[r²SCAN with independent particles and HSE06's gap] Hf2TiO6 (Pbcn, No. 60), gap: HSE06, wavelength: 589, thickness: 500: spread of the onset of absorption between polarisations = 0.02 eV, absorption coefficient at 589 nm = 0.00 per μm, limiting solar efficiency of a film 500 nm thick = 0.0 %, electronic permittivity by independent particles = 4.56, Abbe number = 33.5